Simulation summary

We ran HSE06 at r²SCAN's lattice on the (S_Si + O_i) complex in elemental silicon-I (charge 0, Cs symmetry) and found that its O–Si separation averaged over 2 neighbours of the defect's oxygen atom (64-site supercell, single-k-point sampling) is 1.669 Å and its S–Si separation averaged over 2 neighbours of the defect's sulfur atom (64-site supercell, single-k-point sampling) is 2.214 Å.